formula, system, functional, remark, result
"aqueous-phase rupture of the Si–O linkage in Si(OH)3-OGe(OH)3, a cluster mimicking the oxide on SiGe, by the OH⁻ anion", "3 additional explicit H₂O, etchant at 1 mol L⁻¹, associative reaction path", ωB97M-V/C-PCM//B3LYP-D4, this method missed its lab check, "Gibbs free energy of the reactant complex relative to the separated reactants at 25 °C -32.8 kJ/mol; G(TS1) − G(separated reactants) for Si–O bond formation with H transfer at 25 °C 18.0 kJ/mol; relative Gibbs energy of the intermediate adduct (25 °C, separated reactants taken as zero) -15.8 kJ/mol; Gibbs free energy change ΔG on going from the separated reactants to the second TS (Si–O scission) at 25 °C 11.8 kJ/mol; Gibbs free energy change from the separated reactants to the product complex at 25 °C -24.5 kJ/mol"
water attack on cluster-modeled SiCN (Si(NH2)3-N(CH3)2) with Si-N bond rupture in aqueous solution, "in neat water with 3 additional explicit waters, associative route", r2SCAN-D4/SMD//B3LYP-D4, this method missed its lab check, "Gibbs free energy of the reactant complex relative to the separated reactants at 25 °C -1.6 kJ/mol; G(TS1) − G(separated reactants) for Si–O formation at 25 °C 44.5 kJ/mol; relative Gibbs energy of the intermediate adduct (25 °C, separated reactants taken as zero) -19.3 kJ/mol; Gibbs free energy change ΔG on going from the separated reactants to the second TS (Si–N scission) at 25 °C -16.7 kJ/mol; Gibbs free energy change from the separated reactants to the product complex at 25 °C -60.7 kJ/mol"
the aqueous cleavage of the Si-Cl bond of SiCl(OH)2-Cl by water, "3 further explicit waters, in pure water, associative path", PBE0-D3(BJ)/SMD//B3LYP-D4, this method missed its lab check, "Gibbs free energy of the reactant complex relative to the separated reactants at 25 °C 0.6 kJ/mol; G(TS1) − G(separated reactants) for Si–O formation at 25 °C 40.1 kJ/mol; relative Gibbs energy of the intermediate adduct (25 °C, separated reactants taken as zero) 19.0 kJ/mol; Gibbs free energy change from the separated reactants to the product complex at 25 °C -32.7 kJ/mol"
aqueous Si–N cleavage of the Si(NH2)3-NH2 cluster model of SiN_x with water as the reactant and HF as the promoter, "3 additional explicit H₂O, etchant at 1 mol L⁻¹, associative reaction path", PBE0-D3(BJ)/SMD//B3LYP-D4, this method missed its lab check, "Gibbs free energy of the reactant complex relative to the separated reactants at 25 °C -8.1 kJ/mol; G(TS1) − G(separated reactants) for Si–O formation at 25 °C 22.6 kJ/mol; ΔG of the first intermediate (adduct) vs. separated reactants at 25 °C -10.8 kJ/mol; ΔG(IM2) relative to isolated reactants (adduct, T = 25 °C) -7.2 kJ/mol; free energy of the second transition state (2 hydrogen transfers) with respect to the isolated reactants at 25 °C 1.6 kJ/mol; relative free energy ΔG of the adduct INT3 at 25 °C with the separated reactants as reference -12.6 kJ/mol"
cleavage of the Ge–Si bond by aqueous OH⁻ in the GeF3-SiH3 cluster model of SiGe, "3 additional explicit H₂O, etchant at 1 mol L⁻¹, associative reaction path", ωB97M-V/C-PCM//B3LYP-D4, this method missed its lab check, "Gibbs free energy of the reactant complex relative to the separated reactants at 25 °C 41.3 kJ/mol; relative Gibbs energy of the intermediate adduct (25 °C, separated reactants taken as zero) -77.7 kJ/mol; Gibbs energy of the second transition state relative to the separated reactants (Ge-O forms, Ge-Si breaks and H transfer, 25 °C) 70.8 kJ/mol; Gibbs free energy change from the separated reactants to the product complex at 25 °C -107.0 kJ/mol"
aqueous reaction of the HF2⁻ ion with Ge(OH)3-NHGe(OH)3 (a model cluster for the oxidised surface of germanium nitride) that breaks the Ge–N bond, "3 additional explicit H₂O, etchant at 1 mol L⁻¹, associative reaction path", ωB97M-V/SMD//B3LYP-D4, this method missed its lab check, "Gibbs free energy of the reactant complex relative to the separated reactants at 25 °C 21.1 kJ/mol; ΔG of the first intermediate (adduct) vs. separated reactants at 25 °C -2.9 kJ/mol; TS2 free energy referenced to the free reactants (H-transfer step, T = 25 °C) 22.8 kJ/mol; ΔG(IM2) relative to isolated reactants (adduct, T = 25 °C) -21.5 kJ/mol; ΔG(TS3, Ge–N cleavage) vs. separated reactants at 25 °C 6.1 kJ/mol; Gibbs free energy change from the separated reactants to the product complex at 25 °C -12.2 kJ/mol"
aqueous cleavage of the Si-O bond of Si(CH3)3-OSi(OH)3 (a cluster model of a silylated oxide or low-k film) by water (helped by H2SO4), "with 3 extra waters treated explicitly, 1 mol L⁻¹ preassembled etchant, direct pathway involving no adduct", ωB97M-V/C-PCM//B3LYP-D4, this method missed its lab check, "Gibbs free energy of the reactant complex relative to the separated reactants at 25 °C 8.5 kJ/mol; Gibbs energy of the transition state relative to the separated reactants (Si-O forms, Si-O breaks and H transfer, 25 °C) 78.1 kJ/mol; Gibbs free energy change from the separated reactants to the product complex at 25 °C 33.4 kJ/mol"
Zr-O bond breaking by aqueous H2O2 in the Zr(OH)3-OSi(OH)3 cluster model of Zr silicate without splitting the etchant's O-O bond, "with 3 extra explicit water molecules and 1 M etchant, route where the new group first attaches to the metal", ωB97M-V/SMD//B3LYP-D4, "this method missed its lab check; includes the metal's uptake of water; the metal may hold too few waters; forms with a further bridge, which can be much lower, were left out", "Gibbs free energy of the reactant complex relative to the separated reactants at 25 °C -13.2 kJ/mol; G(TS1) − G(separated reactants) for Zr–O formation at 25 °C -6.3 kJ/mol; ΔG of the first intermediate (bond unbroken, new non-aqua ligand on the metal) vs. separated reactants at 25 °C -29.2 kJ/mol; free energy of the second transition state (3 hydrogen transfers) with respect to the isolated reactants at 25 °C -2.1 kJ/mol; relative free energy of the bond-intact second intermediate bearing a new non-aqua ligand on the metal (25 °C, sum of isolated reactants set to zero) -45.6 kJ/mol; Gibbs free energy at 25 °C of the 3rd activated complex (Zr-O bond making plus 2 hydrogen transfers) minus that of the isolated reactants -14.6 kJ/mol"
HF-induced Ge-Ge cleavage of the SiGe model cluster Ge(GeH3)(SiH3)(OH)-GeH3 in water, "microsolvated by 3 additional H2O, c(etchant) = 1 mol/L, direct path without an adduct", PBE0-D3(BJ)/SMD//B3LYP-D4, this method missed its lab check, Gibbs free energy of the reactant complex relative to the separated reactants at 25 °C 13.4 kJ/mol; activation free energy with respect to the isolated reactants at 25 °C (Ge–Ge scission with Ge–F formation and 2 H transfers) 135.2 kJ/mol; Gibbs free energy change from the separated reactants to the product complex at 25 °C 20.4 kJ/mol
reaction of aqueous HF with Si(GeH3)(SiH3)2-H (a cluster model of SiGe) that breaks the Si-H bond, "3 additional explicit H₂O, etchant at 1 mol L⁻¹, associative reaction path", ωB97M-V/SMD//B3LYP-D4, this method missed its lab check, "Gibbs free energy of the reactant complex relative to the separated reactants at 25 °C 31.5 kJ/mol; relative Gibbs energy of the intermediate adduct (25 °C, separated reactants taken as zero) 81.1 kJ/mol; ΔG_TS2 (Si-H breaking + H transfer, T = 25 °C, relative to the free reactants) 90.0 kJ/mol; Gibbs free energy change from the separated reactants to the product complex at 25 °C -24.2 kJ/mol"
aqueous cleavage of the Si-O bond of Si(OH)2(O⁻)-OSiH3 (a cluster model of SiO2 in an alkali) by H3PO4, "3 additional explicit H₂O, etchant at 1 mol L⁻¹, associative reaction path", PBE0-D3(BJ)/SMD//B3LYP-D4, this method missed its lab check, "Gibbs free energy of the reactant complex relative to the separated reactants at 25 °C -69.8 kJ/mol; G(TS1) − G(separated reactants) for Si–O formation at 25 °C -27.4 kJ/mol; relative Gibbs energy of the intermediate adduct (25 °C, separated reactants taken as zero) -26.3 kJ/mol; ΔG‡ of the second TS (Si–O scission with H transfer, 25 °C) measured from the separated reactants -1.5 kJ/mol; Gibbs free energy change from the separated reactants to the product complex at 25 °C -55.4 kJ/mol"
the aqueous cleavage of the In-N bond of In(OH)F(H2O)-NHIn(OH)2(H2O) (a cluster model of InN) by HF with H3O⁺, "3 further explicit waters, etchant at 1 mol/L, its parts already together, a path on which the metal first binds the new group", LC-ωPBE-D3(BJ)/SMD//B3LYP-D4, "this method missed its lab check; includes the metal's uptake of water; the metal may hold too few waters; forms with a further bridge, which can be much lower, were left out", "Gibbs free energy of the reactant complex relative to the separated reactants at 25 °C -95.1 kJ/mol; G(TS1) − G(separated reactants) for In–F formation at 25 °C -85.6 kJ/mol; Gibbs free energy change from the separated reactants to the bond-intact intermediate bearing a new non-water ligand on the metal center at 25 °C -116.4 kJ/mol; ΔG‡ of the second TS (In–N scission with H transfer, 25 °C) measured from the separated reactants -33.5 kJ/mol; Gibbs free energy change from the separated reactants to the product complex at 25 °C -121.3 kJ/mol"
the aqueous cleavage of the B-O bond of [B(OH)2(OOH)-OH]⁻ by H2O2 (keeping its O-O bond), "3 further explicit waters, etchant at 1 mol/L, dissociative path", PBE0-D3(BJ)/SMD//B3LYP-D4, this method missed its lab check, "Gibbs free energy of the reactant complex relative to the separated reactants at 25 °C 4.8 kJ/mol; Gibbs energy of the first transition state relative to the separated reactants (B-O breaks and H transfer, 25 °C) 58.9 kJ/mol; G(intermediate) − G(separated reactants) at 25 °C (bond cleaved, no new bond in its place) 21.0 kJ/mol; Gibbs free energy change ΔG on going from the separated reactants to the second TS (B–O bond formation) at 25 °C 49.2 kJ/mol; Gibbs free energy change from the separated reactants to the product complex at 25 °C 3.3 kJ/mol"
V–O bond cleavage in VO(OH)2-OVO(OH)2 (a cluster model of V2O5) by HCl in aqueous solution, "reactants plus 3 explicit H2O, preformed etchant complex conc. 1 M, incoming group attaches to the metal first", ωB97M-V/SMD//B3LYP-D4, "this method missed its lab check; includes the metal's uptake of water; the metal may hold too few waters; forms with a further bridge, which can be much lower, were left out", Gibbs free energy of the reactant complex relative to the separated reactants at 25 °C 20.5 kJ/mol; G(TS1) − G(separated reactants) for V–Cl bond formation with H transfer at 25 °C 54.6 kJ/mol; Gibbs free energy change from the separated reactants to the bond-intact intermediate bearing a new non-water ligand on the metal center at 25 °C 32.4 kJ/mol; Gibbs free energy change ΔG on going from the separated reactants to the second TS (V–O scission) at 25 °C 44.3 kJ/mol; Gibbs free energy change from the separated reactants to the product complex at 25 °C 23.2 kJ/mol
aqueous-phase reaction of H2O with Ge(GeH3)3-GeH3 (Ge cluster model) that breaks the Ge-Ge bond, "direct mechanism in pure water, no adduct, 3 extra explicit H2O", ωB97M-V/C-PCM//B3LYP-D4, this method missed its lab check, "Gibbs free energy of the reactant complex relative to the separated reactants at 25 °C 35.7 kJ/mol; Gibbs energy of the first intermediate relative to the separated reactants (with the bond broken and a new group on the center, 25 °C) 189.0 kJ/mol; free energy of intermediate 2, with the bond cleaved and a new group on the centre, relative to the isolated reactants at 25 °C 183.6 kJ/mol; Gibbs free energy change from the separated reactants to the product complex at 25 °C 60.7 kJ/mol"
the aqueous cleavage of the Si-Si bond of SiH2(OH)-SiH(SiH3)2 (a cluster model of silicon) by OH⁻, "3 further explicit waters, etchant at 1 mol/L, direct path with no adduct", ωB97M-V/C-PCM//B3LYP-D4, this method missed its lab check, "Gibbs free energy of the reactant complex relative to the separated reactants at 25 °C -15.8 kJ/mol; Gibbs energy change ΔG at 25 °C on going from the separate reactants to the first transition state (in which Si–O forms, Si–Si breaks and H is transferred) 52.5 kJ/mol; ΔG of the intermediate vs. separated reactants (bond broken, new group bound to the center, 25 °C) -42.9 kJ/mol; TS2 free energy referenced to the free reactants (H-transfer step, T = 25 °C) -25.8 kJ/mol; Gibbs free energy change from the separated reactants to the product complex at 25 °C -97.5 kJ/mol"
H3PO4-induced Hf–O bond scission in HfF3-OSi(OH)3 (a cluster representing hafnium silicate) in water, "with 3 extra explicit water molecules and 1 M etchant, route where the new group first attaches to the metal", ωB97M-V/SMD//B3LYP-D4, "this method missed its lab check; includes the metal's uptake of water; the metal may hold too few waters; forms with a further bridge, which can be much lower, were left out", "Gibbs free energy of the reactant complex relative to the separated reactants at 25 °C -83.4 kJ/mol; ΔG of the first intermediate (bond unbroken, new non-aqua ligand on the metal) vs. separated reactants at 25 °C -46.9 kJ/mol; relative free energy of the bond-intact second intermediate bearing a new non-aqua ligand on the metal (25 °C, sum of isolated reactants set to zero) -101.7 kJ/mol; Gibbs free energy of TS3 (H transfer) relative to the separated reactants at 25 °C -85.3 kJ/mol; IM3 free energy (ΔG) measured from the separate reactants at 25 °C with a new group other than water attached to the metal before bond cleavage -90.2 kJ/mol; Gibbs free energy change from the separated reactants to the product complex at 25 °C -99.4 kJ/mol"
water-induced Si–O bond rupture in a low-κ organosilicate modeled as a Si(CH3)(OH)2-OSi(OH)3 cluster in aqueous solution, "in neat water with 3 additional explicit waters, associative route", ωB97M-V/SMD//B3LYP-D4, this method missed its lab check, "Gibbs free energy of the reactant complex relative to the separated reactants at 25 °C 3.4 kJ/mol; relative Gibbs energy of the intermediate adduct (25 °C, separated reactants taken as zero) 101.6 kJ/mol; Gibbs free energy change from the separated reactants to the product complex at 25 °C 22.6 kJ/mol"
aqueous oxidation of the Ge-Ge bond of GeH2(GeH3)-GeH3 (a cluster model of germanium) by H2O2 with HCl, "3 more explicit waters, c(etchant) = 1 mol/L, etchant preassembled, oxidation in one step", PBE0-D3(BJ)/SMD//B3LYP-D4, this method missed its lab check, "Gibbs free energy of the reactant complex relative to the separated reactants at 25 °C 25.2 kJ/mol; Gibbs energy of the transition state relative to the separated reactants (2 Ge-O bonds form, Ge-Ge breaks, O-O breaks and H transfer, 25 °C) 137.6 kJ/mol; Gibbs free energy change from the separated reactants to the product complex at 25 °C -323.5 kJ/mol"
aqueous cleavage of the Si-N bond of Si(NH2)2F-NHSiH3 (a cluster model of silicon nitride) by water (helped by NH4⁺), "3 additional explicit H₂O, etchant at 1 mol L⁻¹, associative reaction path", r2SCAN-D4/SMD//B3LYP-D4, this method missed its lab check, "Gibbs free energy of the reactant complex relative to the separated reactants at 25 °C 20.3 kJ/mol; G(TS1) − G(separated reactants) for Si–O formation at 25 °C 39.5 kJ/mol; ΔG of the first intermediate (adduct) vs. separated reactants at 25 °C 25.4 kJ/mol; TS2 free energy referenced to the free reactants (H-transfer step, T = 25 °C) 28.7 kJ/mol; ΔG(IM2) relative to isolated reactants (adduct, T = 25 °C) 23.4 kJ/mol; Gibbs free energy of TS3 (2 H transfers) relative to the separated reactants at 25 °C 19.1 kJ/mol"
aqueous Si–N cleavage of the Si(OH)3-NHSiH3 cluster model of SiN_x with water as the reactant and H2SO4 as the promoter, "microsolvated by 3 additional H2O, c(preassociated etchant) = 1 mol/L, associative path", ωB97M-V/C-PCM//B3LYP-D4, this method missed its lab check, "Gibbs free energy of the reactant complex relative to the separated reactants at 25 °C 20.8 kJ/mol; relative Gibbs energy of the intermediate adduct (25 °C, separated reactants taken as zero) -4.5 kJ/mol; ΔG‡ of the second TS (Si–N scission with H transfer, 25 °C) measured from the separated reactants 22.2 kJ/mol; Gibbs free energy change from the separated reactants to the product complex at 25 °C -30.6 kJ/mol"
aqueous-phase reaction of H3PO4 with GeH(GeH3)2–OH (germanium cluster model) that breaks the Ge–O bond, "3 additional explicit H₂O, etchant at 1 mol L⁻¹, associative reaction path", ωB97M-V/C-PCM//B3LYP-D4, this method missed its lab check, "Gibbs free energy of the reactant complex relative to the separated reactants at 25 °C 19.0 kJ/mol; relative Gibbs energy of the intermediate adduct (25 °C, separated reactants taken as zero) 4.2 kJ/mol; Gibbs free energy change from the separated reactants to the product complex at 25 °C 0.3 kJ/mol"
F⁻-induced scission of the Ge-H bond of GeH(GeH3)2-H (a Ge model cluster) in water, "no further explicit waters, etchant at 1 mol/L, direct path with no adduct", ωB97M-V/C-PCM//B3LYP-D4, "this method missed its lab check; with so few waters the separated reactants lie too high, so the etchant seems too reactive", Gibbs free energy of the reactant complex relative to the separated reactants at 25 °C 16.6 kJ/mol; Gibbs free energy change from the separated reactants to the product complex at 25 °C 114.3 kJ/mol
the aqueous cleavage of the Si-N bond of Si(OH)3-N(SiH3)2 (a cluster model of silicon nitride) by NH3, "3 further explicit waters, etchant at 1 mol/L, associative path", ωB97M-V/SMD//B3LYP-D4, this method missed its lab check, "Gibbs free energy of the reactant complex relative to the separated reactants at 25 °C 21.1 kJ/mol; G(TS1) − G(separated reactants) for Si–N formation at 25 °C 112.0 kJ/mol; relative Gibbs energy of the intermediate adduct (25 °C, separated reactants taken as zero) 92.2 kJ/mol; Gibbs free energy change from the separated reactants to the product complex at 25 °C 17.5 kJ/mol"